Calculated properties

- polar orthorhombic (Pca21) HfO2 with Sc on 6.25% of the cation sites and V on 6.25% of the cation sites, stress-free, one quasi-random Hf28Sc2V2O64 cell: r2SCAN+rVV10 (remark: not checked against measurements) lattice parameter a 5.254 Å, b-axis lattice constant 4.993 Å, c-axis lattice constant 5.037 Å
- gaseous Ru(OAc), name: (acetato)ruthenium: binary-encounter-Bethe (BEB) theory on G0W0 levels//ωB97X-D3(BJ) (remark: not checked against measurements) electron-impact ionisation rate coefficient for Maxwellian electrons at kT = 2 eV 8.2e-16 m³/s, electron-impact ionisation rate coefficient for Maxwellian electrons at kT = 3 eV 5.1e-15 m³/s, electron-impact ionisation rate coefficient for Maxwellian electrons at kT = 5 eV 2.7e-14 m³/s, electron-impact ionisation rate coefficient for Maxwellian electrons at kT = 10 eV 1.2e-13 m³/s
- HfZrO4 (Pc), C on O's site next to interstitial H, on the O site with 2 Hf + 1 Zr neighbours at a mean 2.11 Å, net spin 1 μB at charge 0 and 0 μB at charge -1, in a metastable form at charge -1: HISS (remark: one charge is never the lowest (negative U); such values missed their lab check) structural relaxation energy of the q = 0 state from the atomic positions of the q = -1 state 1.19 eV, Huang–Rhys factor in charge state 0, starting from the geometry of charge state -1 29, effective phonon energy at charge 0, 0/-1 configuration coordinate 35 meV, structural relaxation energy of the q = -1 state from the atomic positions of the q = 0 state 1.22 eV, Huang–Rhys factor in charge state -1, starting from the geometry of charge state 0 31, effective phonon energy at charge -1, 0/-1 configuration coordinate 34 meV
- alpha-Al2O3, pair made of C incorporated on the O sublattice and Zn incorporated on the Al sublattice, charge 0, spin 1/2, about C1 symmetry, nucleus: Al with 5 O at 1.87 to 1.98 Å and 1 C at 1.94 Å, 1.94 Å from the atom with the most spin: DD-PBE0 on HSE06 geometries (remark: this charge is never the stable one) ²⁷Al quadrupolar coupling constant -12.4 MHz, site spin magnetisation (Voronoi-cell integration) -0.001 electrons
- hydroxylated monoclinic HfO2(001), with 7.6 bridging OH per nm², reaction O-H* + O-Ti(OiPr)3* → (O)2Ti(OiPr)2* + iPrOH (later ligand exchange; following O-H* + Ti(OiPr)4 → O-Ti(OiPr)3* + iPrOH; the grafted Ti is bonded to two O and one OH of the surface), 1.06 nm² cell: HSE06-D3(BJ)//r2SCAN+rVV10 (remark: not checked against measurements) energy of reaction including desorption of the gaseous product 1.62 eV, best-site reaction energy to the separated products 0.97 eV, E_adsorbed products − E_reactants, before desorption 0.19 eV, E_des of the gas-phase product 1.43 eV
- TiSi2O6 in non-crystalline form, one Cl2 molecule, at one cell's bottleneck, in a ring of 4 Ti, 5 Si and 9 O atoms, centred 1.96 Å from the nearest atom of the undisturbed glass, closest contact Cl to O 2.65 Å: transition-state theory on r2SCAN+rVV10 (remark: not checked against measurements; a learned potential made the glass; for the intact gas, which may also react with the glass; uncertain by an order of magnitude or more; a real film may be far more permeable) log10 of that cell's dilute-gas permeability in mol/(m s Pa) at 200 °C -35.8, log10 of that cell's dilute-gas permeability in mol/(m s Pa) at 400 °C -30.0, log10 of that cell's dilute-gas permeability in mol/(m s Pa) at 900 °C -24.0
- monoclinic ZrO2 (No. 14), pair made of Al incorporated on the Zr sublattice and Si incorporated on the Zr sublattice, charge -1, C1 symmetry, local vibrational mode: the 3rd highest of 3: DFT (r2SCAN) (remark: may lie within the host's longitudinal optical band) squared amplitude of the normalised mass-weighted eigenvector on one O atom at a distance of 1.65 Å from the defect Si 0.32, proportion of the vibrational mode's kinetic energy carried by an O neighbour 1.66 Å away from the Si of the defect (greater share of 2 such neighbours) 0.27, kinetic energy distribution (KED) fraction for the Si atom in the defect 0.18, KE(O)/KE(mode) for O at 1.66 Å from defect Si (lower ratio of 2 such atoms) 0.15
- clean GaAs(110) slab, C atom (bonded to 3 H and N; one of 8 alike) of intact adsorbed Zr(NMe2)4, adsorption density 0.74 nm⁻²: r2SCAN on r2SCAN+rVV10 geometries ground-state Bader charge of C 0.41 e, Bader charge of C with the core hole (hole charge included) -0.75 e, core-hole-induced increase in the adsorbate's Bader electron count (overestimates CT) 0.22, max–min spread in initial-state C 1s chemical shifts among like atoms 0.39 eV
- Si3N4 (P31c), α-Si3N4-type structure, in shear on (0001) along [11-20], other stresses relaxed: RPBE (remark: not checked against measurements; the indices depend on the axes' setting, which may be turned 180° about c from the usual one) engineering shear strain γ at the ideal shear strength 35 %
- non-crystalline Ga-Zn oxide of metal composition Ga:Zn = 2:1, Zn atom (bonded to 3 O; to 4 O without the defect; 2.36 Å from the defect) at interstitial H (charge -1; as H on metal; nearest metals Ga at 1.5 Å, Zn at 2.4 Å, Ga at 2.5 Å, Ga at 2.9 Å and Ga at 3.3 Å): LAK on r2SCAN geometries (remark: such values missed their lab check; a learned potential made the glass; usually not the lowest form at this charge) C_Q(⁶⁷Zn) 56.6 MHz
- hydrogen interstitial defect in amorphous In-Si-Zn oxide of metal composition In:Si:Zn = 3:1:2, independent structural model 6 with 145 atoms: HISS + transition-state theory with r2SCAN prefactors (remark: a learned potential made the glass; the activation energy is too high, to judge by measurements on In-Ga-Zn oxides) log₁₀(D / cm² s⁻¹) in charge state +1 at 100 °C -18.0, log₁₀(D / cm² s⁻¹) in charge state +1 at 200 °C -14.6, log₁₀(D / cm² s⁻¹) in charge state +1 at 300 °C -12.4, log₁₀(D / cm² s⁻¹) in charge state +1 at 400 °C -10.8
- wurtzite GaN, pair made of Fe incorporated on the Ga sublattice and S incorporated on the N sublattice, charge +1, spin 5/2, about C3v symmetry, nucleus: Fe with 3 N at 1.93 Å and 1 S at 2.29 Å, part of the defect and with the most spin: PBEsol on HSE06 geometries (remark: transition-metal guests' couplings missed their lab check; the orbital term is left out, and may be large) isotropic hyperfine constant a of iron-57 -3.90 MHz, ⁵⁷Fe dipolar hyperfine parameter A_dip (A∥ = A_iso + 2A_dip) -0.13 MHz
- polar o-Hf0.5Zr0.5O2 co-doped on the cation sublattice with Ba (6.25%) and Nb (12.5%), zero stress, single Hf13Zr13Nb4Ba2O64 SQS cell, homogeneous polarization switching with polar and spacer layers interchanged: r2SCAN+rVV10 (remark: not checked against measurements; another path to the same state is lower) barrier height for polarization switching 66.2 meV per formula unit
- clean Si(111)-2×2 with adatoms, reaction SiH2I2(g) → SiH2I* + I* (dissociative adsorption; SiH2I goes to the Si rest atom and I to the Si adatom) at an adatom and the nearest rest atom (bare Si and bare Si), 1.54 nm² cell: transition-state theory on rev-vdW-DF2//r2SCAN+rVV10 (remark: r2SCAN+rVV10 missed its lab check on barriers) base-10 logarithm of the per-site rate (s⁻¹, per free site) of barrier crossing from the gas at 1 Torr and 400 °C 2.3, base-10 logarithm of the per-site rate (s⁻¹, per free site) of barrier crossing from the gas at 1 Torr and 600 °C 1.9, base-10 logarithm of the per-site rate (s⁻¹, per free site) of barrier crossing from the gas at 1 Torr and 800 °C 1.7, base-10 logarithm of the per-site rate (s⁻¹, per free site) of barrier crossing from the gas at 1 Torr and 1000 °C 1.6, lg(k/s⁻¹), adsorbed state → TS, at 400 °C 10.1, lg(k/s⁻¹), adsorbed state → TS, at 600 °C 10.6
- reaction ZrF* + H* → Zr* + HF* on Al-terminated D023-ZrAl3(110): RPBE//rev-vdW-DF2 (remark: this method puts whole depositions too far uphill) reaction energy with each species adsorbed separately 2.55 eV
- Pb2ZrTiO6 (R3m), Be on Pb's site, on the 3a site with 9 O neighbours at a mean 2.77 Å: hybrid DFT (HSE06) (remark: this charge state isn't settled) nearest-neighbor Be-O distance (charge state +3) 1.62 Å, distance of the Be atom from the lattice site, charge +3 1.07 Å, nearest-neighbor Be-O distance (charge state 0) 1.55 Å, distance of the Be atom from the lattice site, charge 0 1.46 Å, nearest-neighbor Be-O distance (charge state -1) 1.55 Å, distance of the Be atom from the lattice site, charge -1 1.45 Å
- hydrogen interstitial defect in amorphous In-Ga-Zn oxide of metal composition In:Ga:Zn = 1:1:2, independent structural model 3 with 162 atoms: r2SCAN + transition-state theory (remark: a learned potential made the glass; the activation energy is too high, to judge by measurements) lg(D0 / cm² s⁻¹), charge state +1, Arrhenius fit over 100–400 °C -1.4
- freestanding Hf0.5Zr0.5O2 membrane with (111) faces and 6 cation layers, derived from the polar oIII polymorph (Pca2_1), polar axis c, Hf and Zr in alternate planes, with 1 × (OH⁻ added on the positive face and H⁺ added on the negative face), doped with 2 Gd for Hf and 1 O vacancy per 45 Å² cell, dopants in the outermost cation layer at the polarization's negative face: PBEsol on r2SCAN+rVV10 geometries (remark: not checked against measurements; includes a lasting rearrangement of the host) dopant formation energy with bixbyite Gd2O3 as source and monoclinic HfO2 as sink -0.527 eV per Gd
- amorphous mixed oxide of indium, gallium and zinc in the atomic proportions 4:2:3, In atom (bonded to 5 O; to 6 O without the defect; 3.54 Å from the defect) at an O vacancy with one H 2.8 Å away (charge -1; as H on metal; the missing O was bonded to 3 In; the metals nearest to the vacant site are In at 1.9 Å, In at 2.0 Å, In at 2.5 Å, In at 3.1 Å and In at 3.2 Å): DFT (r2SCAN) (remark: such values missed their lab check, which had only other elements; a learned potential made the glass; metals trap two of the electrons, and in HSE06 such forms are almost never as stable as charge +1) ¹¹⁵In NQCC (C_Q) 277 MHz, quadrupole asymmetry parameter η 0.68
- AbbA CbA stacking of HfSSe (S-Hf-Se, bottom to top) on GaSe, registry given bottom first, anions in caps, strained to a shared lattice constant a: r2SCAN+rVV10 (remark: not checked against measurements) E_rel (reference stacking: AbbA BaC) -9.16 meV per unit cell, interlayer spacing d (between the facing atomic planes) 3.155 Å, electrostatic potential step Δφ across the slab (vacuum above minus below) -71.3 mV, interlayer shear mode of rigid layers 13.9 1/cm, wavenumber of the rigid-layer breathing mode 26.3 1/cm, electron transfer from the bottom layer to the top layer 0.08 ×10¹² cm⁻²
- zircon-type HfSiO4, pair made of antisite Si on the Hf sublattice and a vacancy on the Hf sublattice, q = -1, S = 1/2, approximately C1 symmetry: DD-PBE0 on HSE06 geometries total net spin on hafnium atoms -0.01 electrons, total net spin on oxygen atoms 1.01 electrons, total net spin on silicon atoms -0.01 electrons
- gaseous ReH, name: rhenium monohydride: binary-encounter-Bethe (BEB) theory on G0W0 levels//ωB97X-D3(BJ) (remark: not checked against measurements) total cross section for ionization by electron impact at 8 eV 0.260 Å², total cross section for ionization by electron impact at 10 eV 0.830 Å², total cross section for ionization by electron impact at 12 eV 1.80 Å², total cross section for ionization by electron impact at 15 eV 3.27 Å², total cross section for ionization by electron impact at 20 eV 5.07 Å², total cross section for ionization by electron impact at 30 eV 6.90 Å²
- substitutional Nb on the N site (Nb_N) in freestanding monolayer h-BN: rev-vdW-DF2 (remark: such values missed their lab check) transition level ε(2+/+) measured from the VBM -1.94 eV, ε(+2/+1) vs. vacuum -7.92 eV
- amorphous mixed oxide of indium, gallium and zinc in the atomic proportions 2:1:3, O atom (bonded to 1 In, 1 Ga and 2 Zn; 3.80 Å from the defect) at interstitial H (charge +1; as a hydroxyl; nearest metals Zn at 2.3 Å, Ga at 2.5 Å, Ga at 2.6 Å, In at 2.6 Å and In at 2.9 Å): HSE06 on r2SCAN geometries (remark: such values missed their lab check; a learned potential made the glass) C_Q (e²qQ/h) of ¹⁷O 2.55 MHz